Calculated properties

Crystal  Space group  System  Method  Result  experimental value
praseodymium aluminum garnet (Al₅Pr₃O₁₂)  -  -  r²SCAN  volume 12 Å³/atom  -
Na₅Ir₂HF₁₂  P1̄, #2  -  r²SCAN  formation energy -2.3 eV/atom  -
Tl₅Se₂Cl  I4/mcm, #140  -  r2SCAN+rVV10  formation energy -0.6 eV/atom  Tl5Se2Cl (phase not stated): formation enthalpy = -421.6 kJ/mol, or -0.5462 eV/atom (298 K, EMF)
γ-GaSe  R3m  -  r2SCAN with independent particles and HSE06's gap, where absorption reaches 1 per μm  photon energy at which absorption reaches 1 per μm 2.25 eV  -
YSb7  Pm-3m  wavelength: 532, thickness: 10  PBE, for the best-conducting or the mean polarisation  energy of the lowest plasmon for the best-conducting or the mean polarisation 15.65 eV  -
SnHgYb  P6₃mc, #186  -  r²SCAN  phonon-limited resistivity at 300 K along the best direction in r2SCAN 33.55 μΩ cm; ratio of the highest to the lowest resistivity by direction in r2SCAN 2.29; phonon-limited resistivity at 77 K by Ziman's formula in r2SCAN 9.23 μΩ cm; rise of the phonon-limited resistivity with temperature at 300 K in r2SCAN 0.341 % per K; Drude lifetime of the electrons at 300 K in r2SCAN 24.2 fs; plasma energy in r2SCAN 2.21 eV  -
P₄S  Amm2, #38  -  the Bethe-Salpeter equation (on r2SCAN's bands)  binding energy of the lowest singlet exciton by the Bethe-Salpeter equation 0.383 eV; height of the first bright exciton above the lowest singlet 0.000 meV; separation of the lowest singlet from the first that isn't dark 0.000 meV  -
Ti3Se2S4  C2/m  temperature: 600, bands: hse06  Boltzmann transport with scattering in proportion to the density of states (r2SCAN's bands fitted to HSE06's, with spin-orbit coupling)  Seebeck coefficient without doping at 600 K, with scattering in proportion to the density of states 339 μV/K  -